Formula & Symmetry & System & Method & Remark & ΔE_sub [eV] \\
\hline
diarsenic trisulfide & C2/m & carbon substitutional on arsenic (6-fold site), 1 in every 12 substituted & rVV10 & doubtful & 2.55 \\
titanium monosilicide & Cmmm & zirconium substitutional on titanium, 1 in every 16 substituted & PBE & - & 0.13 \\
ScPb2TaO6 & Amm2 & indium substitutional on lead, 1 in every 8 substituted & r²SCAN+rVV10 & doubtful: it includes the strain energy of another functional's geometry & 1.10 \\
MgBrI & - & tellurium substitutional on iodine in a sheet, 1 in every 12 substituted & revPBE+D3(BJ) & - & 2.77 \\
MgHg4Te5 & F222 & Al substituting for Hg (site 1 of 2), 1 in 12 & LDA & doubtful: it includes the strain energy of another functional's geometry & -0.07 \\
Ta3NbS7Se & P3m1 & chlorine substitutional on selenium, 1 in every 4 substituted & r²SCAN+D3(BJ) & doubtful: the cells may differ in a second way, such as a distortion that only some of them made, so their differences needn't come from the stated change & -1.35 \\
ordered Ge0.1Si0.9 & R3m & gallium substitutional on germanium, 1 in every 4 substituted & LDA & - & 0.59 \\
face-centered cubic technetium & - & substitutional ruthenium atom, 1 in every 27 substituted & PBE & - & 0.04 \\
CoNiSi4 & R-3m & Au substituting for Ni, 1 in 4 & PBEsol & - & 2.29 \\
Li4PtPdGa2 & R3m & germanium substitutional on gallium (next to 4 Li, 1 Pd and 3 Pt), 1 in every 8 substituted & PBE & - & 0.04 \\
PtSeTe & P3m1 & bismuth substitutional on tellurium, 1 in every 9 substituted & PBEsol & - & 0.07 \\
ordered Si1.5Ge0.5C & P21 & arsenic substitutional on carbon (site 1 of 2), 1 in every 8 substituted & PBE & - & 1.68 \\
ordered Ge0.25Si0.75O2 & P-4 & gallium substitutional on silicon (site 2 of 2), 1 in every 6 substituted & PET-OMat-S (machine-learned potential) & - & 5.56 \\
In2GaAlAs4 & Pmm2 & tin substitutional on gallium, 1 in every 4 substituted & PET-MAD-S 1.6 (machine-learned potential) & - & 0.67 \\
In3GaTeSe3 & P3m1 & sulfur substitutional on tellurium, 1 in every 4 substituted & PBE+D3(BJ) & - & -0.89 \\
Ga4Al4As3Sb5 & P1 & mercury substitutional on gallium (site 1 of 4), 1 in every 8 substituted & r²SCAN+D3(BJ)+SOC & doubtful: it includes the strain energy of another functional's geometry & 0.89 \\
magnesium gallium oxide & I41/amd & indium substitutional on gallium, 1 in every 8 substituted & PET-MAD-S 1.6 (machine-learned potential) & - & 1.12 \\
NiPtAs4 & P21/c & germanium substitutional on arsenic (next to 1 As, 2 Ni and 1 Pt), 1 in every 16 substituted & PBE & doubtful: it includes the strain energy of another functional's geometry & 0.37 \\
A15 Nb3Pb & - & gallium substitutional on lead, 1 in every 8 substituted & MACE-MPA-0 (machine-learned potential) & - & -1.28 \\
ReMoO6 & P4/nmm & niobium substitutional on rhenium, 1 in every 4 substituted & PBE & doubtful & -2.82 \\
TiSeTe & - & I substituting for Te in a sheet, 1 in 12 & PET-OMat-S (machine-learned potential) & - & -0.28 \\
ScTaMo4 & F-43m & hafnium substitutional on scandium, 1 in every 4 substituted & rVV10 & doubtful: it includes the strain energy of another functional's geometry & -0.42 \\
TaMoS2Se2 & P-6m2 & Cl substituting for S, 1 in 8 & rev-vdW-DF2 & - & -0.59 \\
Sb2STe2 & P3m1 & selenium substitutional on sulfur (site 2 of 3), 1 in every 9 substituted & r²SCAN+D4 & doubtful: it includes the strain energy of another functional's geometry & -0.09 \\